DFT results

r²SCAN gives Sr6AlFeO2 (Fm-3m) (-1.5% uniaxial strain along [111]) (remark: doubtful) a uniaxial stress, positive in tension of -1.092 GPa.